Calculated properties

Q: What does r²SCAN+SOC give for Ca9Ag18Cd2Ga16 (I4mm) (dopants close together)?
A: The density of states within about 0.4 eV of the Fermi level is 0.466 states/eV per atom.

Task: estimate the HSE06 result for a (0001)-oriented TaIr3 surface (R-3m) (17.8 Å thick film) (remark: doubtful: it includes the strain energy of another functional's geometry).
Answer: surface energy 3.04 J/m²

Task: estimate the PBEsol result for the (11-20) surface of CoNiAl6 (R3m) (5.5 Å film).
Answer: net moment 0.21 μB per atom

Task: estimate the LDA result for Au on the Nb site (site 2 of 2) in NbIr (Pmma) (1-in-12 replacement) (remark: doubtful: it includes the strain energy of another functional's geometry).
Answer: substitution energy 1.11 eV

Q: What does vdW-DF3-opt1 give for a (010)-oriented V2CuGa surface (P2_1/m) (9.4 Å thick film)?
A: The density of states within about 0.2 eV of the Fermi level is 0.772 states/eV per atom.

Task: estimate the PBEsol+DMFT result for a neutral Pd vacancy in K2PdO2 (Cmc2_1) (30-atom supercell).
Answer: largest lasting moment of a d shell in the paramagnet 0.025 μB and largest instantaneous moment of a d shell 0.829 μB

Q: What does r²SCAN+D3(BJ)-ATM give for MgScGa (P63/mmc)?
A: The density of states within about 0.4 eV of the Fermi level is 0.287 states/eV per atom.

Q: What does PBEsol give for a (110)-oriented Y5CuIn4 surface (P4/mmm) (4.9 Å thick film)?
A: The work function is 3.23 eV.